We ran optB86b-vdW on IrTeBr (F-43m, No. 216) and found that its E_form is -0.2 eV/atom.
We ran r2SCAN on MgNi11 (P-3m1, No. 164) and found that its E_form is 0.0 eV/atom.